Simulation summary

When gaseous GeFBr3⁺ (doublet, cation of: tribromofluorogermane) is calculated with ωB97X-D3(BJ), the maximum bond angle θ(Br-Ge-F) is 116 °.
We ran ωB97X-D3(BJ) on gaseous GeFBr3⁻ (doublet, anion of: tribromofluorogermane) and found that its maximum bond angle θ(Br-Ge-F) is 99 °.